Simulation summary

| formula | system | theory | remark | 200 °C forward rate constant, log10(k/s⁻¹) | 300 °C forward rate constant, log10(k/s⁻¹) | 400 °C forward rate constant, log10(k/s⁻¹) | log10 of the reverse reaction rate per site in s⁻¹ at unit coverages and 300 °C |
|---|---|---|---|---|---|---|---|
| elementary step Al(acac)(CH₃)* → Al(CH₃)* + acac* on Pt(111) | acac: acetylacetonate | harmonic transition-state theory on rev-vdW-DF2 | this method missed its lab check on barriers; DFT didn't follow the whole path | -1.6 | 1.1 | 2.9 | 11.5 |